Computed values

* wurtzite-phase Zn0.67Mg0.33O (0001) layer between two grounded Ta-terminated TaN (111) contacts, 8 cation planes thick, ordered alloy with zigzag chains of the rarer cation, rock-salt TaN strained to fit the film, single domain, at the interface that the polarization points away from: r2SCAN+rVV10 (remark: not checked against measurements; an interface reacted) number of contacts from film Mg to electrode Ta, normalized by interface area 11.0 per nm², minimum d(Mg–Ta) across the interface (film Mg, electrode Ta) 3.12 Å, mean separation of film Mg and electrode Ta atoms in contact across the interface 3.25 Å
* the gas-phase abstraction Cu(iPr-amd) + Cl → Cu(CH3CH(CH3)NC(CH3)NC(CH3)CH3) + HCl, iPr-amd: N,N'-diisopropylacetamidinate: ωB97M-V//ωB97X-D3(BJ) (remark: this method missed its lab check on activation energies; the saddle lies below the separated products) 298 K activation enthalpy for the doublet channel measured from the separated-reactant asymptote -129.7 kJ/mol
* (100)-oriented MgO with a clean surface, reaction Mg* + CH3OH(g) → Mg(OCH3)* + H* (on O) at a top Mg atom (originally bonded to 5 O), 1.41 nm² slab cell: r2SCAN+rVV10 (remark: not checked against measurements; a state may be metastable) reaction energy of the ligand's uptake 0.44 eV
* anatase TiO2:Si (1 Si_Ti per 8 f.u.), (001) thin film, 0% in-plane biaxial strain, P-42m, ideal anatase cell setting with a ≤ b: PBEsol on r2SCAN+rVV10 geometries (remark: this method missed its lab check) aa component of the electronic dielectric tensor 6.41, ion-clamped dielectric constant along b 6.41, c-axis electronic dielectric constant 6.04